Computed values

BiIn₂SSe₃ in No. 12 by DFT-PBEsol (remark: doubtful: the cell and its end members may not have kept one structure) => mixing energy relative to In₂BiS₄ and In₂BiSe₄ in the Imma structure 4.529 meV atom⁻¹